Simulation summary

compound  symmetry  case  theory  remark  result
monoclinic VF₅ (vanadium pentafluoride)  #9  -  r2SCAN+D3(BJ)  doubtful: two programs disagree under rVV10  cell length a 7.429 Å; lattice parameter c 7.742 Å; shortest center-to-vertex distance in the F coordination polyhedron 1.696 Å
monoclinic InP₃Sb₄  #8  on the lattice of InB3Sb4  HISS  -  D(E) averaged from about 0.2 eV below to about 0.2 eV above E_F 0.348 states/eV per atom
tetragonal AgPt₅  #123  -  PBEsol  -  e-ph resistivity at 300 K (I ∥ ab) 12.22 μΩ cm; ρ_ph(300 K) along c 21.66 μΩ cm; λ_e-ph 0.471; mean free path l_e of conduction electrons at 300 K 6.040 nm
SnS2  Fd-3m  -1.2% uniaxial strain along [001]  PBEsol  -  atomic volume 23 Å³/atom
tetragonal Ba₄BrSbTe₂  #139  -  vdW-DF-cx  -  formation energy per atom -1.9 eV atom⁻¹
orthorhombic B₂Rh₂Y  #70  -  r2SCAN  -  calculated bandgap energy 0.0 eV
Cs2Al2P2S  C2/m  +2% biaxial strain in the (001) plane, other dimensions held  HSE12s+SOC  without LO-TO splitting  maximum zone-center phonon frequency (no LO-TO splitting) 425 cm⁻¹
trigonal AlBi₅Ga₅P  #156  -  HSE06  doubtful: it includes the strain energy of another functional's geometry  formation energy per atom 0.0 eV atom⁻¹